Formula & Space group & System & Functional & Remark & Result \\
\hline
a-Si3N4 with 4.3 NH2/nm² and 4.3 NH/nm² & - & etch step (*N)Si(OH)3 + H2O(g) → *NH + Si(OH)4(g) (H2O breaking the last Si-N back bond, with a neighbouring group of the surface as the proton's relay; once the site has reacted with 2 H2O), at the Si that starts bonded to O at 1.63, O at 1.64, O at 1.64 and N at 1.71 Å, whose 1.71 Å bond breaks, 1.16 nm² cell & transition-state theory on rev-vdW-DF2//r²SCAN+rVV10 & r2SCAN+rVV10 missed its lab check on barriers; a lower path may exist; its edge-sharing tetrahedra may be unusually reactive; one patch of a glass that a learned potential made; one site of one small amorphous model; the surface is metastable, as it has a lower form & base-10 logarithm of the reaction rate in s⁻¹ per unoccupied site, starting from the gaseous reactant at 1 Torr and 25 °C -48.4; base-10 logarithm of the reaction rate in s⁻¹ per unoccupied site, starting from the gaseous reactant at 1 Torr and 250 °C -26.8; base-10 logarithm of the reaction rate in s⁻¹ per unoccupied site, starting from the gaseous reactant at 1 Torr and 600 °C -15.0; log10 of the elementary-step rate constant in s⁻¹ from the adsorbed state at T = 25 °C -46.6; log10 of the elementary-step rate constant in s⁻¹ from the adsorbed state at T = 250 °C -21.2; log10 of the elementary-step rate constant in s⁻¹ from the adsorbed state at T = 600 °C -7.6 \\
clean a-Al2O3 slab & - & surface Al atom (bonded to 3 O, and to Cl of the adsorbate; 0.1 Å below the adsorbate-free surface's top heavy atom) beside reacted SiMe3Cl (split into C3H9Si (on O) and Cl (on Al)), coverage 0.90 per nm² & HSE06 ΔSCF on r²SCAN+rVV10 geometries & its lab check passed, but had no case like this; one small patch, and a learned potential made the glass; its calibration, in a metal, may not carry over; other products may be lower & binding energy E_b of the aluminum 2p3/2 level with respect to the vacuum level of the surface without adsorbates (calibrated to one measured line) 80.00 eV \\
(100) silicon with a 2×1 dimer reconstruction and every dimer atom singly F-terminated & - & etch step F2(g) → F (on a further Si) + F (on the site's neighbour Ge and the site's own Si), with the surface's Ge-Si (the named bond) parted (the first reaction of F2 near the Si-Ge back bond of (*Ge)(*Si)(*SiF)SiF; Ge in place of one of the site's Si neighbours), 1.18 nm² cell & r²SCAN+rVV10 & not checked against measurements & ΔE_ads prior to reaction (< 0 when bound) -0.19 eV; E(product) − E(separated reactants) -5.87 eV \\
[Ru(C3H4N2)2(H2O)4]³⁺(aq) ⇌ [Ru(C3H4N2)2(OH)(H2O)3]²⁺(aq) + H⁺(aq) & - & ligand, in any protonation state: pyrazole & PBE0-D3(BJ)/SMD//B3LYP-D4 with no outer waters and a literature proton hydration energy & the same calculation in ωB97M-V/SMD missed its lab check; the method's mean absolute error on like measurements is 4.1 log units & pKa (25 °C) -4.4 \\
SiH4* → SiH3* + H* on Si-terminated NbSi2(10-12) with 13.7 Si/nm² preadsorbed & - & 1.53 nm² cell & rev-vdW-DF2 & not checked against measurements; the layer has a lower arrangement that the search missed & reaction energy for separately adsorbed reactants and products -0.81 eV \\
dissociation of adsorbed Rh(cyclo[CCHCHCHCH]) into Rh* and cyclo[CCHCHCHCH]* on Rh(100) & - & - & RPBE//rev-vdW-DF2 & an adsorbate's ring lies on the surface, and has nearly left its metal; the saddle has no imaginary mode on a rigid slab & activation energy from the adsorbed reactant 0.50 eV \\
free-standing ZrO2 slab (parent phase: polar orthorhombic Pca21, orientation: (101), cation layers: 8) & - & polar axis c, with 2 × (F⁻ added on the positive face and O replaced by F on the negative face) per 37 Å² cell & PBEsol on r²SCAN+rVV10 geometries & not checked against measurements; includes the effect of the field from its faces' net charge; the bare film is only metastable & ΔE per added surface charge pair vs. the bare slab (HF consumed, H2O released, ΔE < 0 is favorable) -2.829 eV \\
transition state for diffusion of B into the Si-terminated MnP-type RhSi(011) surface & - & axes b < a < c, 1.3 B atoms/nm², between its most stable site up to 2.15 Å deep and that 2.15 to 4.3 Å deep & rev-vdW-DF2 & - & wavenumber ν̃ of the lower of two localised B modes across the path in a static lattice 503 cm^-1; ν_⊥(B) (higher of two modes perpendicular to the path, fixed host) 730 cm^-1 \\
initially bare Cu(111), then modified (added H: 27.3 per nm²) & - & recoil ejection of Cu from the surface, kick along the outward normal to the Cu atom, which has 9 Cu-Cu and 4 Cu-H bonds to the surface and lies 0.98 Å below the highest atom, 0.66 nm² cell at 0 K & r²SCAN+rVV10 on r²SCAN geometries & the same calculation in r2SCAN missed its lab check on differences between elements' cohesive energies & single-point removal energy of neutral Cu with no geometry optimization 5.07 eV \\
amorphous multicomponent oxide with In, Ga and Zn cations in a mole ratio of 5:1:6 & - & Zn atom (bonded to 5 O; 2.84 Å from the defect) at interstitial H (charge -1; as a hydroxyl; nearest metals Zn at 2.4 Å, Zn at 2.4 Å, Zn at 2.4 Å, Ga at 2.6 Å and In at 2.7 Å) & r²SCAN & not checked against measurements; a learned potential made the glass; it may ionize in a larger cell; metals trap two of the electrons, and in HSE06 such forms are almost never as stable as charge +1; includes a lasting rearrangement of the glass; without the cell's charged background, about 0.2 eV higher per unit of positive charge; with the core hole its sign may differ & initial-state ΔBE(Zn 1s) vs. the Zn mean in the defect-free film 0.28 eV; initial-state contribution to the Zn 1s binding energy shift, referenced to the same atom with no defect present 0.25 eV \\
amorphous multicomponent oxide with In, Ga and Zn cations in a mole ratio of 1:2:1 & - & Ga atom (bonded to 4 O at 1.83 to 2.00 Å), defect-free, quenched sample 6 & r²SCAN & such values missed their lab check; a learned potential made the glass & NQCC C_Q for Ga-71 27.3 MHz; EFG asymmetry parameter η 0.59 \\
interstitial O near a-SiO2 on a-InGaZnO4, model 2 & - & 4.0 Å into the amorphous InGaZnO4 from interface 2, bonded to 2 In + 1 Zn at charge +2, bonded to 2 In + 1 Zn at charge -2, Fermi level at the VBM of amorphous InGaZnO4, against O2 molecules & HSE & one site in one model; the defect moves or rebonds away from this site; not converged with the cell's size; not checked against measurements & E_f (q = -2) 4.25 eV \\
ZrSiO4 & I41/amd & F on O's site next to interstitial H, charge +1, spin 1/2, about C1 symmetry, nucleus: O with 1 Si at 1.61 Å and 2 Zr at 2.20 to 2.23 Å, 2.2 Å from the atom with the most spin & HSE & this charge is never the stable one & ¹⁷O principal hyperfine coupling constant (smallest in magnitude) -2.76 MHz; ¹⁷O principal hyperfine coupling constant (middle by magnitude) 5.19 MHz; principal component of A(¹⁷O) with the largest absolute value 5.68 MHz; core contribution to the ¹⁷O Fermi contact term 1.26 MHz \\
AlOs & Pm-3m & Co substituting for Os, rich limits set by the pure elements or spontaneous vacancies, ignoring other compounds & PBEsol on r²SCAN geometries & not checked against measurements & dissolution energy of Co from bulk Co (Os-rich) -0.31 eV; dissolution energy of Co from bulk Co (Al-rich) -1.02 eV \\
4H-CSi & - & P-Mg pair (P(C)–Mg(Si)), 4H polytype, charge -1, C3v symmetry, local vibrational mode: the 2nd highest of 5, mostly of atoms other than the defect's Mg & HSE06 at r²SCAN's lattice & may lie within the host's longitudinal optical band & mode frequency (harmonic) 973 cm^-1 \\
Nb & Im-3m & Be on Nb's site & PBEsol on r²SCAN geometries & not checked against measurements & solution energy of Be relative to bulk Be 0.66 eV \\
the gas-phase dissociative electron attachment e⁻ + Ta(NEt)F3 → Ta(NEt)F2⁻ + F & - & - & CCSD(T)//ωB97X-D3(BJ) & not checked against measurements & thermodynamic threshold energy at 0 K 4.99 eV \\
amorphous phase of Al3O3N & - & reaction Al-O + HCl → Al-Cl + H-O of one molecule with one Al-O bond, at one 1.76 Å bond picked as typical, with the attacked Al bonded to 2 O and 2 N, and the leaving O to 3 Al at angles of 93° and 137° to the bond & r²SCAN+rVV10 & not checked against measurements; a learned potential made the glass; the search is unsure in glasses with a metal & reactant complex energy with respect to the isolated molecule and the empty glass 3.55 eV \\
a shorted capacitor of wurtzite Al0.67Sc0.33N (0001) between Mo(110) electrodes & - & 8 cation planes thick, ordered alloy with zigzag chains of the rarer cation, bcc Mo strained to fit the film, abrupt single-domain model, with 1 N removed and 1 O added for each outermost cation at its top interface & PBEsol on r²SCAN+rVV10 geometries & not checked against measurements & average electron barrier of the two contacts, poled up minus poled down -0.34 eV; energy difference between polarization states (up minus down) -0.91 J m⁻² \\
Mo3Si & Pm-3n & freestanding 1.41 nm thick membrane with (100) surface orientation, made, 11 atomic layers, both faces Mo/Si-terminated, 300 K, current along the more conductive in-plane <100> axis & RPBE on rescaled r²SCAN geometries & not checked against measurements & ballistic electrical conductance per unit transverse length 13.0 G₀/nm; ballistic conductance per unit area 0.711 ×10¹⁵ S/m²; per-area ballistic conductance ratio (G/A)/(G/A)_bulk 0.884; σ/σ_bulk in the constant relaxation time approximation with τ = τ_bulk 0.544 \\
MFM capacitor at V = 0 (film: Pca21 Hf0.5Zr0.5O2 (001), both electrodes: TiN (111) with N termination) & - & 8 cation planes thick, ordered alloy, rock-salt TiN strained to fit the film, abrupt single-domain model, polarization counted from cubic fluorite, with 1 O added for each outermost cation at its top interface, polarized toward the top interface, planes counted from the interface that the polarization points away from & r²SCAN+rVV10 & not checked against measurements; an electrode reconstructed & out-of-plane polar off-centering of cations relative to anions in cation plane 2 0.29 angstrom; out-of-plane polar off-centering of cations relative to anions in cation plane 3 0.30 angstrom; out-of-plane polar off-centering of cations relative to anions in cation plane 4 0.30 angstrom; out-of-plane polar off-centering of cations relative to anions in cation plane 5 0.30 angstrom; out-of-plane polar off-centering of cations relative to anions in cation plane 6 0.30 angstrom; out-of-plane polar off-centering of cations relative to anions in cation plane 7 0.30 angstrom \\
isolated Mn adatom at the A-type step (square microfacet) of Ag(111) & - & - & r²SCAN+rVV10 & this method missed its lab check on barriers; the adatom is metastable, as it's lower once it enters or rearranges the surface & upper-terrace diffusion barrier (hopping) 0.051 eV; energy barrier for hops parallel to the step, at its lower edge 0.300 eV; downhill hopping barrier across the step, from the upper edge 0.410 eV; Ehrlich–Schwoebel barrier for hopping (step-descent saddle energy minus terrace saddle energy) 0.395 eV; step-edge exchange barrier for downward transport, referenced to the adatom at the upper edge 0.220 eV; Ehrlich–Schwoebel barrier for exchange (step-descent saddle energy minus terrace saddle energy) 0.205 eV \\
amorphous phase of MgAl2O4 & - & reaction Mg-O + HF → Mg-F + H-O of one molecule with one Mg-O bond, mean over 3 typical bonds & PBE0-D3(BJ) on r²SCAN+rVV10 geometries & the same calculation in r2SCAN+rVV10 missed its lab check on reaction energies; a learned potential made the glass; the search is unsure in glasses with a metal; many such bonds gave no path & ΔE_rxn (vs. free molecule + empty glass, negative = favourable) -0.76 eV \\
reaction SiH3N(CH3)2* → SiH2N(CH3)2* + H* on Si-terminated CoSi2(111) precovered with 3.6 CO per nm² & - & 1.12 nm² cell & harmonic transition-state theory on rev-vdW-DF2 & this method missed its lab check on clean surfaces' barriers; any barrier to entering the layer is left out; may be too fast, as any rise to the separated fragments isn't counted & log10 of the reactive sticking coefficient at 300 °C, neglecting site blocking by the layer -3.2 \\
amorphous multicomponent oxide with In, Ga and Zn cations in a mole ratio of 1:1:2 & - & O atom (bonded to 1 Ga and 3 Zn; 2.94 Å from the defect) at an O vacancy (charge 0; the missing O was bonded to 1 In, 1 Ga and 2 Zn; nearest metals Zn at 1.8 Å, In at 1.9 Å, Zn at 1.9 Å, Ga at 2.5 Å and Zn at 3.4 Å) & r²SCAN & not checked against measurements; a learned potential made the glass; with the core hole its sign may differ & initial-state ΔBE(O 1s) vs. the O mean in the defect-free film 0.45 eV; initial-state contribution to the O 1s binding energy shift, referenced to the same atom with no defect present 0.05 eV \\
baddeleyite-type HfO2 & - & Al-Al pair (Al(Hf)–Al(Hf)), charge -1, spin 1/2, about C1 symmetry, nucleus: Hf with 7 O at 2.09 to 2.24 Å, 3.38 Å from the atom with the most spin & DD-PBE0 on HSE06 geometries & this charge is never the stable one & Voronoi spin population of the atom -0.003 electrons \\
gas-phase protonolysis CpIn + N2H4 → In(NH2NH) + CpH & - & - & transition-state theory with Eckart tunneling on r²SCAN-D4//ωB97X-D3(BJ) & the same calculation in ωB97M-V missed its lab check on rates & log10 k at 100 °C (high-pressure limit, k in cm³ molecule⁻¹ s⁻¹) -25.5; log10 k at 200 °C (high-pressure limit, k in cm³ molecule⁻¹ s⁻¹) -23.0; log10 k at 300 °C (high-pressure limit, k in cm³ molecule⁻¹ s⁻¹) -21.3; log10 k at 400 °C (high-pressure limit, k in cm³ molecule⁻¹ s⁻¹) -20.0 \\
a-In-Ga-O (cation ratio In:Ga = 1:2) & - & O atom (bonded to 1 In and 2 Ga at 1.85 to 2.22 Å), defect-free, quenched sample 3 & HSE06 on r²SCAN geometries & such values missed their lab check; a learned potential made the glass & nuclear quadrupole coupling constant C_Q of ¹⁷O 4.62 MHz \\
the reaction Ni(tmeda)Cl2(g) + 3/2 [Al(N(CH3)2)3]2(g) → NiAl(s) + 2 Al(N(CH3)2)2Cl(g) + tmeda(g) + 5 CH3NCH2(g) + 5/2 H2(g) & - & tmeda: tetramethylethylenediamine & ωB97M(2) with measured sublimation enthalpies and rev-vdW-DF2's formation energy of the solid & the same calculation in ωB97M-V missed its lab check & ΔH_rxn(298 K) 7.88 eV \\
bare β-Mo2N(001) & - & ordered monolayer of the thiol C12H26S (R-SH → RS* + ½ H2, R = dodecyl) & optB88-vdW on rev-vdW-DF2 geometries & not checked against measurements; r2SCAN+rVV10's magnetism here may be an artefact; the uncoated surface has a lower, rebuilt form; a small difference, which magnifies errors & incremental reaction energy per added molecule (3.69 → 5.54 nm⁻², negative if exothermic) -3.3 eV \\
Q³ α-cristobalite SiO2(101) surface (4.9 SiOH nm⁻²) & - & band of the O-H stretch of hydrogen-bonded OH bonded to Ge (the lower in wavenumber of 2 such; one mode per cell) at the reacting site after the step Ge-O-H* + Hf(NMe2)4 → Ge-O-Hf(NMe2)3* + HNMe2 (earlier: GeCl4 binds at O-H and loses Cl as HCl, then H2O replaces the grafted group's Cl with OH, releasing HCl (three times)), 1.6 nm² cell & rev-vdW-DF2 & the product may have lower forms & mean length of the bonds involved in the stretch 1.013 angstrom \\
the reaction SiH4* → SiH3* + H* on Si-terminated tetragonal WSi2(112) precovered with 16.9 F per nm² & - & 1.24 nm² cell & harmonic transition-state theory on r²SCAN+rVV10//rev-vdW-DF2 & the same calculation in rev-vdW-DF2 missed its lab check on clean surfaces' barriers; the layer has a lower arrangement that the search missed; the surface itself rearranges; the layer rearranges into a higher form than its reference, and a lower one may exist; may include a further rebuilding of the surface & log10 of the reactive sticking coefficient at 300 °C, neglecting site blocking by the layer -16.3 \\